Computed values

At the HSE06@PBE level, MgZn5O6 in P3m1 shows a calculated largest gap near EF of 2.805 eV and a calculated energy gap between occupied and unoccupied states of 2.805 eV.